DFT results

Crystal & Space group & Case & Functional & Remark & Result \\
\hline
SnTiBa2O6 & Amm2 & neutral Cu_i, 30-atom host supercell & HSE06 & - & calculated energy of the lowest unoccupied state relative to the highest occupied state 0.000 eV \\
wurtsalt ZrZnN2 & - & Ge_N (6-fold site), site fraction 1/18 & PBEsol & - & calculated energy of the lowest unoccupied state relative to the highest occupied state 0.165 eV \\
stannite Cu2HgSnSe4 & I-42m & Ge substituting for Sn, 1 in 4 & LDA & - & calculated energy of the lowest unoccupied state relative to the highest occupied state 0.000 eV \\
SrS2 & C2/c & P_S, site fraction 1/16 & HSE06 & - & calculated energy of the lowest unoccupied state relative to the highest occupied state 1.057 eV; net spin magnetisation per cell 1 Bohr magnetons; maximum local spin moment 0.298 Bohr magnetons \\
Al2In5Sb7 & P1 & neutral Va_Sb (site 1 of 4), 28-atom host supercell & r²SCAN & - & calculated energy of the lowest unoccupied state relative to the highest occupied state 0.000 eV \\
tiemannite (HgSe) & - & In_Hg, site fraction 1/16 & rev-vdW-DF2 & - & calculated energy of the lowest unoccupied state relative to the highest occupied state 0.000 eV \\
NbLaCa2O6 & R3 & P_O (next to 2 Ca, 1 La and 1 Nb), site fraction 1/18 & rev-vdW-DF2 & - & calculated energy of the lowest unoccupied state relative to the highest occupied state 0.312 eV \\
Al3P2As & P-4m2 & neutral As_Al (site 2 of 4), 48-atom host supercell & PBEsol & - & calculated energy of the lowest unoccupied state relative to the highest occupied state 0.000 eV \\
PdZrSi & Pnma & neutral Ag_i, 24-atom host supercell & HSE06 & - & calculated energy of the lowest unoccupied state relative to the highest occupied state 0.000 eV \\
Mg2Hg4Se3Te3 & P1 & - & r²SCAN & - & calculated energy of the lowest unoccupied state relative to the highest occupied state 0.095 eV \\
beta-Mg2Si & - & Ni_Mg, site fraction 1/16 & HSE03 & doubtful: the moment doesn't fit the electron count, so bands are partly filled on this k-mesh & calculated energy of the lowest unoccupied state relative to the highest occupied state 0.000 eV; net spin magnetisation per cell 0.750 Bohr magnetons; maximum local spin moment 0.400 Bohr magnetons \\
Sn4GeS4Se6 & P1 & Ga_Sn (site 4 of 4), site fraction 1/8 & HSE06+D3(BJ) & - & calculated energy of the lowest unoccupied state relative to the highest occupied state 0.000 eV \\
BiGa16Se15 & P3m1 & - & r2SCAN0 & - & calculated energy of the lowest unoccupied state relative to the highest occupied state 0.000 eV \\
FeSi-type RuSi & P213 & Ir substituting for Ru, 6.25% Ir & PBEsol & - & calculated energy of the lowest unoccupied state relative to the highest occupied state 0.000 eV \\
Ga2In5P5As2 & Imm2 & Te_As (next to 4 In), site fraction 1/4 & HSE06 & - & calculated energy of the lowest unoccupied state relative to the highest occupied state 0.000 eV \\
Y2CS & R-3m & N_C, site fraction 1/7 & r2SCAN+D3(BJ) & - & calculated energy of the lowest unoccupied state relative to the highest occupied state 0.000 eV \\
Ca2Pb & Pnma & - & HSE06 & - & calculated energy of the lowest unoccupied state relative to the highest occupied state 0.050 eV \\
SnGe12Si3 & Pm & B substituting for Ge (site 9 of 12), 1 in 24 & LDA & - & calculated energy of the lowest unoccupied state relative to the highest occupied state 0.000 eV \\
VNa3Br6 & C2 & - & HSEsol & - & calculated energy of the lowest unoccupied state relative to the highest occupied state 2.609 eV; maximum local spin moment 1.945 Bohr magnetons \\
vysotskite (PdS) & - & Li_Pd (site 3 of 3), site fraction 1/16 & HSE06 & doubtful: a missing or small moment may come from starting with too little spin, or none & calculated energy of the lowest unoccupied state relative to the highest occupied state 0.000 eV \\
AlCoMn2 & F-43m & - & vdW-DF-cx & doubtful: the moment doesn't fit the electron count, so bands are partly filled on this k-mesh & calculated energy of the lowest unoccupied state relative to the highest occupied state 0.000 eV \\
alpha-Ga2O3 & R-3c & V substituting for Ga, 1 in 16 & DD-r2SCANH & - & calculated energy of the lowest unoccupied state relative to the highest occupied state 4.460 eV; net spin magnetisation per cell 2 Bohr magnetons; maximum local spin moment 1.863 Bohr magnetons \\
AlIn3Sb4 & R3m & Se_Sb (site 2 of 8), with 12.5% selenium & HSE06 & - & calculated energy of the lowest unoccupied state relative to the highest occupied state 0.000 eV \\
CaCuAs & P31m & Cd substituting for Cu, 1 in 9 & HSE06 & - & calculated energy of the lowest unoccupied state relative to the highest occupied state 0.000 eV \\